DFT results

Compound, Space group, System, Functional, Remark, Result
Co3S4, I41/amd, "neutral S interstitial, 28-atom cell", PBEsol, -, mean density of states in a window of roughly ±0.4 eV centred on EF 0.527 states/eV per atom
Chevrel-phase BaMo6S8, -, "bismuth incorporated on the molybdenum sublattice, 16.7% Bi-doped", MS2, -, mean density of states in a window of roughly ±0.4 eV centred on EF 0.359 states/eV per atom
HfTaSe3Te, #6, "neutral hafnium vacancy (next to 3 Se and 3 Te), 24-atom supercell", r2SCAN+D3(BJ), -, mean density of states in a window of roughly ±0.4 eV centred on EF 0.352 states/eV per atom
Al2Co, #164, -, LDA, -, mean density of states in a window of roughly ±0.4 eV centred on EF 0.666 states/eV per atom; spin polarization ratio near the Fermi energy -7.32 %; largest local spin magnetic moment μ_spin 0.309 μB
BaNbO3, #166, -, PBE, -, mean density of states in a window of roughly ±0.4 eV centred on EF 0.263 states/eV per atom
W2TiMoO8, Cm, "N substituting for O (site 6 of 8), 12.5% N", AM05, -, mean density of states in a window of roughly ±0.4 eV centred on EF 0.208 states/eV per atom
Ti3SeS2, #187, "hafnium incorporated on the titanium sublattice (next to 3 S and 3 Se), site fraction 1/12", PBE, -, mean density of states in a window of roughly ±0.4 eV centred on EF 0.360 states/eV per atom
V2CSi, #166, "nitrogen incorporated on the carbon sublattice, 25% N-doped", LDA (VWN), -, mean density of states in a window of roughly ±0.4 eV centred on EF 0.938 states/eV per atom
NbWSe4, P-6m2, "neutral Se vacancy (next to 3 Nb), 24-atom cell", r2SCAN+D3(BJ), -, mean density of states in a window of roughly ±0.4 eV centred on EF 0.221 states/eV per atom
Co4NiSi10, #12, "neutral nickel interstitial, 45-atom supercell", r²SCAN, -, mean density of states in a window of roughly ±0.4 eV centred on EF 0.214 states/eV per atom
RuPdSi4, #166, -, PBEsol, -, mean density of states in a window of roughly ±0.4 eV centred on EF 0.363 states/eV per atom
MoN, #194, -, LAK, -, mean density of states in a window of roughly ±0.4 eV centred on EF 0.374 states/eV per atom
CuGaGe2O6, #146, -, PBE, -, mean density of states in a window of roughly ±0.4 eV centred on EF 0.112 states/eV per atom
L10 AgPd, -, -, LDA, -, mean density of states in a window of roughly ±0.4 eV centred on EF 0.544 states/eV per atom; mixing energy relative to Ag and Pd in the Fm-3m structure -35.47 meV atom⁻¹
TaS2, R-3m, -, PBE+D3(BJ), -, mean density of states in a window of roughly ±0.4 eV centred on EF 0.430 states/eV per atom
rocksalt EuS, -, "antimony incorporated on the sulfur sublattice, 12.5% Sb-doped", PBEsol, -, mean density of states in a window of roughly ±0.4 eV centred on EF 0.906 states/eV per atom; spin polarization ratio near the Fermi energy 89.48 %; net spin magnetisation per cell 54.91 μB; largest local spin magnetic moment μ_spin 6.741 μB
HfNbTi2O8, Cmm2, -, r²SCAN, doubtful, mean density of states in a window of roughly ±0.4 eV centred on EF 0.296 states/eV per atom; spin polarization ratio near the Fermi energy 70.10 %
RuRhAgAl, #216, "neutral aluminum on the ruthenium site, 32-atom supercell", r²SCAN, -, mean density of states in a window of roughly ±0.4 eV centred on EF 0.885 states/eV per atom
TaNb2Si6, C222, -, PBE, -, mean density of states in a window of roughly ±0.4 eV centred on EF 0.322 states/eV per atom; mixing enthalpy with respect to P6222 TaSi2 and P6222 NbSi2 -1.249 meV atom⁻¹
Hf3Zr2C5, #166, "phosphorus incorporated on the carbon sublattice (next to 6 Zr), 20% P-doped", PBEsol, -, mean density of states in a window of roughly ±0.4 eV centred on EF 0.178 states/eV per atom
paramelaconite (Cu4O3), -, "neutral copper vacancy (2-fold site), 28-atom supercell", r²SCAN, -, mean density of states in a window of roughly ±0.4 eV centred on EF 0.325 states/eV per atom; spin polarization ratio near the Fermi energy 17.16 %; largest local spin magnetic moment μ_spin 0.570 μB
Hf5Zr2N7, #71, "oxygen incorporated on the nitrogen sublattice (site 3 of 4), 7.14% O-doped", LDA, -, mean density of states in a window of roughly ±0.4 eV centred on EF 0.300 states/eV per atom
PdCrO2, #12, "neutral oxygen vacancy, 32-atom supercell", LDA, "doubtful: the average over energy may be far from the value at the Fermi level itself, and can even change the other way", mean density of states in a window of roughly ±0.4 eV centred on EF 0.414 states/eV per atom
HfPtSe4, P-3m1, -, vdW-DF, -, mean density of states in a window of roughly ±0.4 eV centred on EF 0.069 states/eV per atom